DFT results

According to r2SCAN+SOC, A-lanthanum oxide (-0.75% uniaxial strain along [1-100]) has a calculated band gap of 4.2 eV. As measured, unstrained La2O3 (P-3m1) has a band gap of 6.0 eV (approximate).
At the DFT (PBEsol) level, HfO (hafnium monoxide) [P-62m, no. 189] shows a calculated band gap of 0.0 eV.
At the DFT (r2SCAN) level, SrPtP [P-6m2, no. 187] shows an electronic DOS in a window of about ±0.2 eV centered on the Fermi energy of 0.418 states/eV per atom, a mean Fermi velocity ⟨vF⟩ of 6.521 10⁵ m/s, a free-carrier plasma energy averaged over all directions of 5.097 eV, a free-carrier plasma energy in the ab plane of 6.145 eV, a ħω_p,c of 1.553 eV and a direction-averaged resistivity scaling figure of merit (ρ0λ) of 15.48 10⁻¹⁶ Ω m².
According to DFT (LDA), Sr4GeSe5 [I4] has a formation energy of -1.7 eV/atom.